Calculated properties

| compound | symmetry | case | theory | remark | result | experiment |
|---|---|---|---|---|---|---|
| AlB3N4 | Imm2 | - | PBE+D3(BJ) | - | me* 0.66 m0 | - |
| Al5P4Sb | I-4 | - | DFT (PBEsol) | doubtful | me* 0.32 m0 | - |
| BaSnHf2O6 | Pmm2, orthorhombic | +1.6% biaxial strain in the (001) plane, other dimensions held | DFT (PBEsol) | - | me* 0.95 m0 | - |
| Au4N3Br2Cl | C2, monoclinic | +3% uniaxial strain along [100] | MS2 | doubtful | mean density of states in a window of roughly ±0.2 eV centred on EF 0.168 states/eV per atom | - |
| ZrAlB4 | Pmmm, orthorhombic | +2% biaxial strain in the (001) plane, other dimensions held | DFT (LDA) | - | frequency of the lowest Γ-point optical mode (negative values denote imaginary frequencies) 122.4 cm^-1 | - |
| Sc2V2CoCu | P4/mmm, tetragonal | - | BLYP | doubtful: it includes the strain energy of another functional's geometry | formation energy per atom 0.0 eV/atom | - |
| 6H-SiC | - | started as P63mc | PBE+D4 | doubtful: it includes the strain energy of another functional's geometry | relative energy E_rel (reference: P3m1 structure) 0.25 meV atom⁻¹ | - |
| Ga2AlBN4 | Cm, monoclinic | at 1.5 GPa | rVV10 | - | atomic volume 13 Å³ per atom | - |
| PtS2 | P-3m1, trigonal | +3% uniaxial strain along [1-100] | GFN1-xTB (tight binding) | - | elastic strain energy -198.2 meV atom⁻¹; axial stress under uniaxial loading (tensile positive) -1.937 GPa | - |
| Cr2Tl | I4/mmm, tetragonal | +3% biaxial strain in the (001) plane | DFT (PBE) | - | calculated band gap Eg 0.0 eV | - |
| TaNbO5 | Pmn21 | +3% uniaxial strain along [001] | PET-MAD-S 1.6 (machine-learned potential) | - | elastic strain energy 8.030 meV atom⁻¹; axial stress under uniaxial loading (tensile positive) 6.075 GPa | - |
| cubic BaTiO3 | Pm-3m | +1.5% biaxial strain in the (110) plane, other dimensions held | hybrid DFT (HSE06) | - | calculated lowest direct bandgap 3.026 eV | unstrained BaTiO3 (Pm-3m): band gap = 3.41 eV (thermal gap from high-temperature equilibrium conductivity (above 600 C), conductivity minimum vs PO2) |